r2SCAN gives VMnCoIr5 (space group P4/mmm, tetragonal) a modulus of elasticity in shear of 173 GPa and a tensile modulus of 430 GPa.
r2SCAN+rVV10 gives LiAlAs4 (space group F222) an incompressibility of 38 GPa.